Computed values

| Crystal | Symmetry | Case | Functional | Remark | Result |
|---|---|---|---|---|---|
| PdNi<sub>2</sub>Al | P4/mmm | at 7.5 GPa | EAM (force field) | - | softest optical mode frequency at q = 0 (negative if unstable) 147.0 cm^-1 |
| NbCo2Cu | Fm-3m | on the lattice of NbCo2Al | HSE06 hybrid DFT | doubtful | softest optical mode frequency at q = 0 (negative if unstable) 190.1 cm^-1 |
| CaInVF<sub>6</sub> | P312 | -0.75% uniaxial strain along [0001] | PET-OMat-S (machine-learned potential) | - | softest optical mode frequency at q = 0 (negative if unstable) 59.17 cm^-1 |
| W<sub>2</sub>NiAl<sub>3</sub> | R-3m | - | r2SCAN meta-GGA | - | softest optical mode frequency at q = 0 (negative if unstable) 119.9 cm^-1 |
| Zn<sub>2</sub>InNO<sub>2</sub> | Cmc2<sub>1</sub> | - | PET-OMat-S (machine-learned potential) | - | softest optical mode frequency at q = 0 (negative if unstable) 88.77 cm^-1; average lattice thermal conductivity at 300 K 20.94 W/m·K; mean phonon thermal conductivity κ<sub>ph</sub> at 300 K, excluding phonon-isotope scattering 21.69 W/m·K |
| arsenopyrite-type RuSbTe | - | - | DFT (PBEsol) | - | softest optical mode frequency at q = 0 (negative if unstable) 78.82 cm^-1; average lattice thermal conductivity at 300 K 18.41 W/m·K; mean phonon thermal conductivity κ<sub>ph</sub> at 300 K, excluding phonon-isotope scattering 19.48 W/m·K |
| CdZn3Te4 | R3m | +1.5% uniaxial strain along [11-20] | r2SCAN meta-GGA | - | softest optical mode frequency at q = 0 (negative if unstable) 28.54 cm^-1 |
| CrB-type molybdenum monoboride | - | - | PET-MAD-S 1.6 (machine-learned potential) | - | softest optical mode frequency at q = 0 (negative if unstable) 197.7 cm^-1 |